Simulation summary

Crystal, System, Theory, Remark, Reverse activation barrier from the separately adsorbed products [eV]
the reaction N2O* → NO* + N* on Rh(111) precovered with 9.9 O per nm², 1.01 nm² cell, optB88-vdW//rev-vdW-DF2, "the same calculation in rev-vdW-DF2 missed its lab check on clean surfaces' barriers; the layer rearranges into a higher form than its reference, and a lower one may exist; the barrier may be far too high, as the path may not begin at the reactant's lowest pose; the search may have missed a lower arrangement of the layer; the saddle is mainly another motion than the bond's breaking", 1.08